{"compound": "Ru2Os3CrV6", "space_group": "Immm", "method": "vdW-DF3-opt2", "atomic volume [Å³/atom]": 13.2}
{"compound": "InCoRhTi", "space_group": "I-4m2", "method": "r²SCAN", "DOS within ~0.4 eV of E_F [states/eV per atom]": 0.368, "maximum local spin moment [μ_B]": 1.548}
{"compound": "ScCuIn", "space_group": "P-62m", "system": "(10-10) surface, 6.3 Å film", "method": "PBEsol", "E_vac − E_F [eV]": 3.84}
{"compound": "D019 InNi3", "method": "HSE12s", "DOS within ~0.2 eV of E_F [states/eV per atom]": 0.287, "spin polarization near E_F [%]": -5.95, "maximum local spin moment [μ_B]": 0.914}
{"compound": "Pb5CdSe6", "space_group": "C2/m", "system": "(010) surface, 12.8 Å film", "method": "r²SCAN", "electron affinity [eV]": 3.46}
{"compound": "CsAuSe2S", "space_group": "C2/c", "system": "neutral S vacancy, 30-atom cell, from the pure elements", "method": "PBEsol", "defect formation energy [eV]": 0.23}
{"compound": "Cu4RuTa", "space_group": "F-43m", "method": "r²SCAN", "DOS within ~0.4 eV of E_F [states/eV per atom]": 0.587}
{"compound": "RuHfSi", "space_group": "Pnma", "method": "r²SCAN", "theoretical E_g [eV]": 0.00}